DFT results

Calculations on Ba2MgB2O6 [R-3m] with r²SCAN (remark: doubtful) yield a lattice thermal conductivity in the c direction at 300 K of 2.453 W/m-K.
With PBEsol, we obtain for ordered CdS0.625Te0.375 [P3m1] (remark: doubtful) a lattice thermal conductivity in the c direction at 300 K of 1.839 W/m-K.